With HSE06-D3(BJ)//r²SCAN+rVV10, we obtain for the reaction SiH2Cl2(g) → SiH2Cl* + Cl* (dissociative adsorption; SiH2Cl goes to the N atom and Cl to the Al atom) at two bonded surface atoms (bare Al and bare N) on adsorbate-free AlN(10-10) (1.23 nm² cell) (remark: its k-points omit Γ, so the gap may be too wide) a computed gap of the thin slab with its surface states (before the step) of 4.17 eV, a highest occupied level of the slab (before the step, relative to vacuum) of -6.33 eV and a lowest unoccupied level of the slab (before the step, relative to vacuum) of -2.16 eV. With r²SCAN, we obtain for an additional F atom in a-W4N (in one cell, at the highest saddle of the easiest endless path, with nearby atoms W 2.03, W 2.05, W 2.38 Å away, without zero-point energy) (remark: not checked against measurements; the glass itself settled at a site, which makes this unsure; a most stable site has a host atom moved to another place, and a lower one may have been missed; for H in metallic glasses such barriers are mostly above the measured ones; a learned potential made the glass) an activation energy of diffusion of 2.27 eV. Calculations on a regular Ge-Ge bond near the interface of GeO2 on Ge(001) (1.1 Å into the Ge from interface 1, total charge 0, reaction: Ge-Ge + HCl → Ge-Cl + H-Ge) with RPBE (remark: one path at one site in one model; may include a change elsewhere in the stack; an end point may not be fully relaxed; the path dips below its end; not checked against measurements) yield a reverse barrier of 0.51 eV and a reaction energy (final less initial state) of 1.20 eV. Calculations on adsorbed cyclic C(CHCH3)CHCHCHCH on the CoSi2(110) surface exposing both Co and Si with detailed balance with unit sticking on rev-vdW-DF2 (remark: this method missed its lab check on binding energies) yield a log10 of the desorption rate constant in s⁻¹ (200 °C) of -3.1, a log10 of the desorption rate constant in s⁻¹ (300 °C) of 0.9 and a log10 of the desorption rate constant in s⁻¹ (400 °C) of 3.8. With r²SCAN on HSE06 geometries, we obtain for a complex of Fe incorporated on the Ga sublattice and P incorporated on the N sublattice (Fe(Ga)–P(N)) in wurtzite gallium nitride (P6_3mc) (charge -1, spin 2, about Cs symmetry, nucleus: N with 4 Ga at 1.95 to 1.98 Å, 2.79 Å from the atom with the most spin) a quadrupole coupling eQVzz/h of ¹⁴N of 0.11 MHz and a net spin on the atom (in its Voronoi cell) of 0.028 electrons. With optB88-vdW//rev-vdW-DF2, we obtain for the reaction Al(N(CH3)2)2(Cp)* → Al(N(CH3)2)(Cp)* + N(CH3)2* on Al/Rh-terminated RhAl(110) (remark: the same calculation in rev-vdW-DF2 missed its lab check; an adsorbate's ring lies on the surface, and has nearly left its metal) an activation barrier from the adsorbed reactant of 0.55 eV. Calculations on one impact of a neutral 25 eV O atom on pristine Cu(111) (incident along the normal, on a line that passes 0.71 Å from Cu at the top and 1.90 Å from Cu at the top, slab at 0 K, depths below the host's highest atom, negative above it) with r²SCAN molecular dynamics (remark: the total energy wasn't well conserved; one trajectory, not a mean) yield a kinetic energy of the projectile (at 0.5 fs) of 24.83 eV, a kinetic energy of the projectile (at 4.1 fs) of 26.07 eV, a kinetic energy of the projectile (at 7.6 fs) of 27.70 eV, a kinetic energy of the projectile (at 11.3 fs) of 16.89 eV, a kinetic energy of the projectile (at 12.6 fs) of 11.82 eV and a kinetic energy of the projectile (at 16.1 fs) of 17.77 eV. Calculations on an O vacancy in the near-interface region of SiO2 on polar-face GaN (6.1 Å into the amorphous SiO2 from interface 1, the Ga face, (0001), of GaN against SiO2, total charge 0, reaction: Si-Si + H2 → Si-H + H-Si) with r²SCAN + transition-state theory with a kT/h prefactor (remark: one path at one site in one model; may include a change elsewhere in the stack; not checked against measurements) yield a log10 of the zero-point-corrected forward rate per second (at 125 °C) of -12.9, a log10 of the zero-point-corrected forward rate per second (at 400 °C) of -2.1, a log10 of the zero-point-corrected reverse rate per second (at 125 °C) of -33.7 and a log10 of the zero-point-corrected reverse rate per second (at 400 °C) of -14.4. With optB86b-vdW on r²SCAN geometries, we obtain for vacancy-mediated Fe diffusion in ditantalum nitride (P-31m) (on Ta's site, paired with a vacancy of Ta) (remark: the same calculation in r2SCAN missed its lab check) an activation energy of diffusion at a fixed vacancy concentration of 2.70 eV. With r²SCAN+rVV10, we obtain for a free-standing (-111) film of 6 cation layers cut from monoclinic (P21/c) ZrO2 (with 2 H2O taken up on each face, doped with 1 Ti for Zr per 44 Å² cell, dopants in the middle layers) (remark: not checked against measurements; sensitive to the arrangement of H) a magnitude of the change on doping in the vacuum-level step of 0.07 eV. With HSE06, we obtain for W on Si's site near the interface of SiO2 on Si(001) (model 3) (1.4 Å into the amorphous SiO2 from interface 2, at a site bonded to 4 O) (remark: one site in one model; shallow levels aren't counted) a stable charge with the Fermi level at the VBM of Si of 1 e and a stable charge with the Fermi level at the CBM of Si of 0.00 e. Calculations on one W adatom at the A step of Ir(111), the step with a square microfacet with transition-state theory on PBEsol with r²SCAN+rVV10's prefactor (remark: the same calculation in r2SCAN+rVV10 missed its lab check on barriers) yield a rate per path of hopping on the terrace (25 °C) of 15 s⁻¹, a rate per path of hopping on the terrace (100 °C) of 2800 s⁻¹, a rate per path of hopping on the terrace (250 °C) of 1.1e+06 s⁻¹ and a rate per path of hopping on the terrace (400 °C) of 3e+07 s⁻¹. Calculations on a complex of In incorporated on the Sn sublattice and In incorporated on the Sn sublattice (In(Sn)–In(Sn)) in tetragonal rutile tin dioxide (charge 0, spin 1, about Cs symmetry, nucleus: Sn with 6 O at 2.01 to 2.18 Å, 3.96 Å from the atom with the most spin) with HSE06 yield a net spin on the atom (in its Voronoi cell) of -0.006 electrons, a net s spin on the atom (in its PAW sphere) of -0.003 electrons, a net p spin on the atom (in its PAW sphere) of -0.006 electrons, a net d spin on the atom (in its PAW sphere) of -0.003 electrons and a net f spin on the atom (in its PAW sphere) of 0.001 electrons. With r²SCAN, we obtain for C on As's site next to interstitial H in zinc-blende AlAs (F-43m) (charge 0, C3v symmetry, local vibrational mode: the 5th highest of 9, mostly of atoms other than the defect's H and C, 2-fold degenerate, in a phonon gap) a share of the mode's kinetic energy (on an Al 2.02 Å from the defect's C, the highest in share of 3 such) of 0.23, a share of the mode's kinetic energy (on an Al 2.02 Å from the defect's C, the 2nd highest in share of 3 such) of 0.21 and a share of the mode's kinetic energy (on an Al 2.02 Å from the defect's C, the 3rd highest in share of 3 such) of 0.20. With HSE06 on r²SCAN+rVV10 geometries, we obtain for ZrO2 in the tetragonal P42/nmc phase with 6.25% magnesium and 6.25% tungsten substitution on the cation sublattice (stress-free, one quasi-random Zr28Mg2W2O64 cell) (remark: the same calculation in r2SCAN+rVV10 missed its lab check; the tetragonal cell is distorted, and is tetragonal only on average) an energy relative to the polar Pca21 phase of 3.2 meV per formula unit. With PBE0-D3(BJ)//ωB97X-D3(BJ), we obtain for the gas-phase dissociative ionization e⁻ + Se(NMe2)2 → Se(NMe2) + NMe2⁺ (rearranged) + 2 e⁻ (remark: not checked against measurements) a thermochemical threshold energy at 0 K of 7.58 eV. With r²SCAN+rVV10, we obtain for N2O adsorbed on hydroxylated monoclinic HfO2(001), with 7.6 bridging OH per nm² (coverage 0.95 per nm², intact) (remark: not checked against measurements) an adsorption energy (negative if bound) of -0.41 eV. Calculations on the etch step (*Si)2(*SiCl)SiCl + HCl(g) → (*Si)(*SiCl)SiCl2 + *SiH (HCl breaking the Si-Si back bond; doped with As; As in place of a subsurface Si, two bonds from the site) on Si(100)(2×1) with two Cl atoms per dimer (one on each Si) (1.18 nm² cell) with r²SCAN+rVV10 (remark: this method missed its lab check on barriers; a lower path may exist; a state is metallic, and so sensitive to the k-mesh; for very heavy doping, and the dopant's effect is uncertain by about 0.1 eV; other bonds change too) yield an activation barrier (from the adsorbed state) of 1.65 eV, a transition-state energy (relative to the separated reactants) of 1.48 eV, a reverse barrier (from an intermediate) of 1.06 eV and an overall barrier (largest rise from any state to a later one) of 1.65 eV. With PBEsol, we obtain for centrosymmetric orthorhombic Pbcn HfO2 with Sr on 3.12% of the cation sites, O vacancies compensating the dopants on 1.56% of the O sites and uncompensated O vacancies on 1.56% of the O sites (stress-free, one quasi-random Hf31SrO62 cell) (remark: not checked against measurements) a shortest edge of the pseudocubic cell of 4.930 Å, a middle edge of the pseudocubic cell of 5.196 Å and a longest edge of the pseudocubic cell of 5.679 Å. With HSE06 ΔSCF on r²SCAN geometries, we obtain for the metal atom (of those within 4 Å) whose 1s level changes most at interstitial H (charge +1) in low-density a-InGaZnO4 (ρ = 5.24 g/cm³) (remark: not checked against measurements; a learned potential made the glass; without the cell's charged background, about 0.2 eV higher per unit of positive charge; most sites include a lasting rearrangement of the glass) a core-level In 3d binding-energy shift (relative to its element's mean in the defect-free film, mean over 7 sites where that is In) of 0.27 eV, a core-level In 3d binding-energy shift (relative to its element's mean in the defect-free film, lowest of 7 sites where that is In) of -0.11 eV and a core-level In 3d binding-energy shift (relative to its element's mean in the defect-free film, highest of 7 sites where that is In) of 0.76 eV. Calculations on an O atom (neighbours Ga at 1.80 Å (which has 4 O), In at 2.09 Å (5 O), In at 2.25 Å (6 O)) in amorphous multicomponent oxide with In, Ga and Zn cations in a mole ratio of 1:2:1 (defect-free, quenched sample 7, 1 eV broadening, energy scale calibrated to ZnO's measured peak) with r²SCAN with a full core hole (remark: not checked against measurements; a learned potential made the glass) yield a peak cross-section of the O K-edge absorption (1st of 3 peaks) of 0.92 Mb, a peak cross-section of the O K-edge absorption (2nd of 3 peaks) of 1.07 Mb and a peak cross-section of the O K-edge absorption (3rd of 3 peaks) of 0.31 Mb. With r²SCAN, we obtain for an O atom (bonded to 3 In and 1 Zn; to 3 In without the defect; 3.28 Å from the defect) at interstitial H (charge +1; as a hydroxyl; nearest metals Ga at 2.5 Å, In at 2.6 Å, Zn at 2.7 Å, In at 2.8 Å and Ga at 2.8 Å) in amorphous In-Ga-Zn oxide (In:Ga:Zn = 2:3:1) (remark: such values missed their lab check; a learned potential made the glass) a quadrupole coupling C_Q of ¹⁷O of 1.35 MHz and a field-gradient asymmetry η of 0.67. With HSE06 on r²SCAN+rVV10 geometries, we obtain for antipolar o-Hf0.5Zr0.5O2 (Pbca) with 6.25% of cation sites occupied by Mg and 12.5% by Nb (stress-free, one quasi-random Hf13Zr13Nb4Mg2O64 cell) (remark: not checked against measurements) a highest filled level relative to the polar Pca21 phase's (aligned at the anions) of 0.08 eV and a lowest empty level relative to the polar Pca21 phase's (aligned at the anions) of -0.13 eV. Calculations on the reaction N-H* + TaCl5 → N-TaCl4* + HCl (first ligand exchange) on β-Si3N4(0001) surface with 6.0 NH2/nm² and 6.0 NH/nm² (1.50 nm² cell) with RPBE//r²SCAN+rVV10 (remark: not checked against measurements) yield an adsorption energy before reaction (negative if bound) of -0.06 eV.